Nb (niobium) (space group Im-3m), Nb-site Ge impurity at the edge dislocation (b = 1/2⟨111⟩), slip vector 1/2⟨111⟩ on (110), line sense along ⟨112⟩, one defect per 8.0 Å of dislocation length
functional: DFT-PBEsol
distance from Ge to its nearest atom (in the bulk): 2.83 Å
Löwdin charge of Ge (in the bulk): -0.50 e